Simulation summary

Formula  Space group  System  Functional  Result
BGaN2  R3m, No. 160  pressure: 5 GPa  r2SCAN  hole mass (harmonic mean over directions) 0.576 m_e
Ge2HfO6Zr  P4/mmm, No. 123  -  PBEsol  calculated smallest direct gap 1.444 eV